With DD-RSH-CAM, we obtain for Se incorporated on the P sublattice (site 2 of 2) in H3O6P2Rb (P-1) (1 in every 4 substituted) a calculated max. energy gap near EF of 5.635 eV, a calculated gap between the highest occupied and lowest unoccupied levels of 5.635 eV, a net μ_spin per cell of 1 μB and a largest local magnetic moment (spin contribution) of 0.244 μB.
Calculations on S incorporated on the N sublattice in Ga2GeMgN4 (I-42m) (12.5% S doping) with BEEF-vdW yield a calculated gap between the highest occupied and lowest unoccupied levels of 0.000 eV.
With PBEsol, we obtain for the (010) surface of AgOF (C2/m) (4.8 Å film) a calculated lowest direct band-gap energy E_dir of 0.497 eV.
With r²SCAN, we obtain for Li incorporated on the Ag sublattice in AgMg2Sc3 (P4/mmm) (11.1% Li doping) a cell parameter a of 3.515 Å, a lattice parameter c of 10.74 Å, a doped-site bond distance d_avg, averaged over the 8 nearest neighbours of 3.007 Å and a change in cell volume per atom of 0.259 %.
Calculations on Nb3AgHg (Fmm2) with r²SCAN yield a bulk elastic modulus of 144 GPa.
Calculations on BaIr2Sn2 (Fddd) with HSE06 yield a calculated band gap of 0.0 eV.
With HSE06, we obtain for the (11-20) surface of RbScHgBr6 (P312) (10.6 Å film) a calculated lowest direct band-gap energy E_dir of 3.288 eV.
With PBEsol, we obtain for Bi substituting for Se (site 2 of 4) in a sheet of WMo2Se4Te2 (1 in 12) (remark: doubtful) an ionization energy of 5.2 eV.
With HISS, we obtain for the (110) surface of Fe2CoAl (F-43m) (9.9 Å film) (remark: doubtful: the cells may be in different spin or electronic states, so their differences needn't come from the stated change) an electronic density of states near the Fermi level (within about 0.2 eV) of 0.168 states/eV per atom, a spin polarisation near the Fermi level of 67.53 % and a largest local magnetic moment (spin contribution) of 3.190 μB.
With HISS, we obtain for Pb incorporated on the Ga sublattice in GaIrSc (Pnma) (1 in every 8 substituted) an electronic density of states near the Fermi level (within about 0.4 eV) of 0.363 states/eV per atom.
Calculations on Co3Mn4Ni (Fmm2) with MACE-MPA-0 (machine-learned potential) yield a volume per atom of 11 Å^3/atom.
Calculations on PtRu2W (Cmcm) with r²SCAN yield a bulk elastic modulus of 329 GPa.